DFT results

LAK on r2SCAN geometries run on heavily doped SiGe (F-43m) with 1.56% substitution of Ge by P ([P] = 3.7×10²⁰ cm⁻³), atomically ordered alloy, neutral dopants on a regular lattice, r2SCAN cell of the dopant-free crystal, SOC off (remark: not checked against measurements) finished: energy separation of the L valley from the lowest conduction band minimum in the undoped crystal = 0.451 eV